Computed values

compound & space group & case & functional & remark & result \\
\hline
MgCd$_{2}$ZnS$_{4}$ (11$\bar{2}$0) surface & R3m & 8.0 Å thick film & r2SCAN meta-GGA & - & E$_{vac}$ − E$_{CBM}$ 3.78 eV \\
NbTi$_{2}$SiC$_{4}$ & P3m1 & substitutional germanium impurity at the carbon site ($\mathrm{Ge_{C}}$) (next to 3 Si and 1 Ti), 1/16 substitution & SOGGA & doubtful: it includes the strain energy of another functional's geometry & energy of substitution 1.42 eV \\
Cd$_{3}$Zn$_{5}$Se$_{8}$ & Pmm2 & neutral zinc antisite on the cadmium site ($\mathrm{Zn_{Cd}}$) (site 2 of 3), 32-atom supercell, elemental reference states & SG4 & doubtful: it includes the strain energy of another functional's geometry & E$_{form}$ -0.14 eV \\
Ti$_{2}$MoAl$_{3}$ (100) surface & Cmmm & 8.1 Å thick film & v2-sregTM & - & DOS near E$_{F}$ (about ±0.2 eV) 0.594 states/eV per atom \\
CrPd$_{5}$P & P4/mmm & neutral phosphorus monovacancy ($\mathrm{V_{P}}$), supercell size: 28 atoms & DFT-LDA & - & DOS near E$_{F}$ (about ±0.4 eV) 0.815 states/eV per atom; spin polarisation in the vicinity of the Fermi level 59.56 %; total spin magnetic moment of the cell 10.92 μ_B; largest local spin magnetic moment μ$_{spin}$ 2.746 μ_B \\
Ag$_{7}$Cu$_{2}$ (010) surface & P$\bar{1}$ & 9.6 Å thick film & HSE06 hybrid DFT & doubtful & work function Φ 3.97 eV \\
Pb$_{2}$STe (11$\bar{2}$0) surface & R3m & 12.8 Å thick film & MACE-MPA-0 (machine-learned potential) & - & specific surface energy 0.19 J/m2 \\
Ti$_{12}$PtIn$_{3}$ & P4/mmm & neutral titanium monovacancy ($\mathrm{V_{Ti}}$) (site 4 of 5), 32-atom supercell, elemental reference states & PET-OMAD-S (machine-learned potential) & - & E$_{form}$ 1.52 eV \\
copper(I) dicyanamide & Cmcm & substitutional selenium impurity at the nitrogen site ($\mathrm{Se_{N}}$) (next to 1 C), 1/24 substitution & r²SCAN+D3(BJ) & - & total spin magnetic moment of the cell 1 μ_B; largest local spin magnetic moment μ$_{spin}$ 0.238 μ_B \\
Ta4Rh5In & P4/mmm & (110) surface, 6.1 Å film & r²SCAN+rVV10+SOC & doubtful: it includes the strain energy of another functional's geometry & specific surface energy 2.73 J/m2 \\
LiScNiSi & F$\bar{4}$3m & neutral nickel monovacancy ($\mathrm{V_{Ni}}$), supercell size: 32 atoms & DFT-LDA & - & computed largest spacing between adjacent energy levels near the Fermi level 0.358 eV; computed gap between the highest occupied and lowest unoccupied levels 0.358 eV \\
osmium(IV) chloride & Cmmm & neutral chlorine monovacancy ($\mathrm{V_{Cl}}$) (2-fold site), supercell size: 30 atoms & r²SCAN+D3(BJ) & - & total spin magnetic moment of the cell 1 μ_B; largest local spin magnetic moment μ$_{spin}$ 1.756 μ_B \\
Sr$_{2}$H$_{2}$BrI & P4mm & neutral iodine antisite on the bromine site ($\mathrm{I_{Br}}$), 24-atom supercell, elemental reference states & GGA-PBEsol & - & E$_{form}$ 0.62 eV \\
InAl$_{4}$Sb$_{5}$ (100) surface & I$\bar{4}$m2 & 8.8 Å thick film & HSE06 hybrid DFT & - & VBM depth below vacuum 5.16 eV \\
V$_{2}$PtSi$_{2}$ & P4/mbm & substitutional hafnium impurity at the vanadium site ($\mathrm{Hf_{V}}$), 1/12 substitution & vdW-DF-cx & doubtful: it includes the strain energy of another functional's geometry & energy of substitution -0.77 eV \\
Al$_{2}$BP$_{2}$As (100) surface & I$\bar{4}$m2 & 3.6 Å thick film & r2SCAN meta-GGA & - & computed lowest direct bandgap 1.909 eV \\